DFT results

At the HSE06 level, Ti incorporated on the Bi sublattice in YCd2BiO6 [R3] (1 in 4) (remark: doubtful: it includes the strain energy of another functional's geometry) shows a substitution energy of -4.71 eV.

At the HISS level, a (10-10) slab of InSbTe2 [R-3m] (6.4 Å film) shows a valence band maximum below the vacuum level of 5.05 eV.

At the rev-vdW-DF2 level, Ta6Zn7 [R-3m] shows a density of electronic states g(E) within roughly 0.4 eV on either side of the Fermi level of 0.566 states/eV per atom.

At the SOGGA level, a (11-20) slab of Sc4Ag2ZnGa [R-3m] (7.1 Å film) shows a density of electronic states g(E) within roughly 0.2 eV on either side of the Fermi level of 1.059 states/eV per atom.

According to LDA, the (11-20) surface of MgCd3STe3 [R3m] (4.5 Å film) (remark: doubtful: it includes the strain energy of another functional's geometry) has a specific surface energy of 0.36 J m⁻².

At the HSE06 level, ThZr2O6 [C2/m] shows a calculated E_gap of 6.14 eV.

According to HSE06, a (100) slab of Rh2InP [Pmmn] (3.5 Å film) has a calculated E_gap of 0.00 eV.

At the EV93 level, a (100) slab of YCoSn [Pnma] (3.6 Å film) shows a valence band maximum below the vacuum level of 2.99 eV.

According to HSE06, a (100) slab of AmOCl [P4/nmm] (3.9 Å film) (remark: doubtful: the result may have an error that comes from the set-up or the analysis) has a maximum local spin moment of 5.239 μ_B.

At the PBEsol level, a (100) slab of MgZnTe2 [Pna21] (11.4 Å film) shows a calculated E_gap of 2.09 eV.

At the WC level, a (001) slab of TlI3 [Pnma] (9.6 Å film) (remark: doubtful: it includes the strain energy of another functional's geometry) shows a specific surface energy of 0.10 J m⁻².

According to HISS+SOC, a (100) slab of dreyerite (BiVO4) (7.3 Å film) has a conduction band minimum below the vacuum level of 4.05 eV.